Within HSE06, Mg_Zr–Y_Zr in monoclinic ZrO2 (charge 0, spin 1/2, about C1 symmetry, nucleus: Mg with 6 O at 1.98 to 2.30 Å, part of the defect, 2.3 Å from the atom with the most spin) (remark: the isotropic part lacks core polarization) is found to have a ²⁵Mg isotropic hyperfine coupling constant of 0.53 MHz and an anisotropic ²⁵Mg hyperfine coupling constant b (A∥ = a + 2b) of -0.28 MHz. Within PBEsol on HSE06 geometries, Mg on Si's site next to O on C's site in 4H-SiC (P63mc) (4H polytype, charge +1, spin 1/2, on the hexagonal site of C and the quasi-cubic site of Si, about C1 symmetry, nucleus: Mg with 3 C at 2.05 to 2.16 Å and 1 O at 2.09 Å, part of the defect, 2.16 Å from the atom with the most spin) (remark: the isotropic part lacks core polarization) is found to have a ²⁵Mg isotropic hyperfine coupling constant of 3.18 MHz and an anisotropic ²⁵Mg hyperfine coupling constant b (A∥ = a + 2b) of -2.65 MHz. Within PBEsol on HSE06 geometries, Na_Mg–Va_Mg in magnesium oxide MgO (charge +1, spin 2, about C2v symmetry, nucleus: Mg with 6 O at 2.00 to 2.23 Å, 4.7 Å from the atom with the most spin, mean of 2 alike) (remark: the isotropic part lacks core polarization) is found to have a ²⁵Mg isotropic hyperfine coupling constant of 0.69 MHz and an anisotropic ²⁵Mg hyperfine coupling constant b (A∥ = a + 2b) of -0.13 MHz.